First-principles data

Within PBEsol, pyrite-type PtSb2 (space group Pa-3) (-0.75% biaxial strain in the (001) plane) is found to have a density of states within about 0.4 eV of the Fermi level of 0.170 states/eV per atom, an energy relative to the unstrained cell of 2.117 meV/atom and a mean in-plane stress, positive in tension of -2.067 GPa.